crystal	space group	case	method	remark	result
rock-salt YTe	-	-	PET-MAD-S 1.6 (machine-learned potential)	-	shear modulus (Hill average) 16.85 GPa; Young's modulus (Hill average) 46.30 GPa; elastic constant C11 147.7 GPa; elastic constant C12 17.99 GPa; elastic constant C44 3.51 GPa; Poisson's ratio (Hill average) 0.374
La8Ge5Sn	I-4	neutral La vacancy (3-fold site), 28-atom cell	DFT (r2SCAN)	-	mean outward shift of the defect site's first shell of neighbours 0.255 Å; largest shift of a host atom 0.691 Å
AlNb₄SiC₂	No. 187	-	MACE-MPA-0 (machine-learned potential)	-	volume 14.4 Å³/atom
Zr₆HfMg	No. 123	neutral antisite zirconium on the hafnium sublattice, calculated in a cell of 32 atoms	DFT (r2SCAN)	-	mean outward shift of the defect site's first shell of neighbours 0.013 Å; largest shift of a host atom 0.013 Å
ordered Ga₀.₆₂₅Al₀.₃₇₅Sb	No. 8	selenium substitutional on antimony (site 2 of 8), 1 of 24 replaced	DFT-PBEsol	-	calculated gap between filled and empty levels 0.000 eV
ZrCuGe	Pnma	(001) surface, 7.3 Å film	hybrid DFT (HSE06)	-	density of states within about 0.2 eV of the Fermi level 0.516 states/eV per atom
(11-20)-oriented Cu₅AgNi surface	No. 160	5.2 Å thin film	r2SCAN+rVV10	-	work function 4.40 eV
Al₂AsN	No. 8	-	BLYP	-	volume 16.2 Å³/atom
Co₃MoSiGe₃	No. 1	-	WC	doubtful: it includes the strain energy of another functional's geometry	energy of mixing from MoCo3Si4 and MoCo3Ge4 in the R3 structure 9.961 meV/atom
Fe₁₀ZrSi₂	No. 12	gallium substitutional on silicon, 1 of 4 replaced	HSEsol	-	density of states within about 0.4 eV of the Fermi level 0.355 states/eV per atom; spin polarisation near the Fermi level -22.84 %; net spin moment of the cell 50.71 μB; largest spin moment on one atom 3.051 μB
(010)-oriented ordered Ta₀.₅Nb₀.₅P surface	No. 7	9.4 Å thin film	hybrid DFT (HSE06)	-	calculated smallest direct gap 0.418 eV
Ag₂MgSiS₄	No. 42	-	DFT-PBEsol	-	onset of strong absorption (10 per μm) 3.036 eV; reflectance at 589 nm 22.11 %; refractive index at 589 nm 2.773; extinction coefficient at 589 nm 0.080; refractive index at 193 nm 2.501; extinction coefficient at 193 nm 1.607
Hf4CuZn	P4/mcc	(101) surface, 7.9 Å film	DFT (r2SCAN)	-	calculated band gap 0.00 eV
Nb₆Pd₃S₁₆Br₂	No. 1	large pair separation	rVV10	-	density of states within about 0.4 eV of the Fermi level 0.246 states/eV per atom
(10-10)-oriented Zn₃Mg₆Sr₂ surface	No. 189	14.7 Å thin film	DFT (r2SCAN)	-	work function 3.24 eV
(111)-oriented Ga₂Sc₆N surface	No. 225	15.0 Å thin film	r2SCAN+rVV10	-	density of states within about 0.2 eV of the Fermi level 0.950 states/eV per atom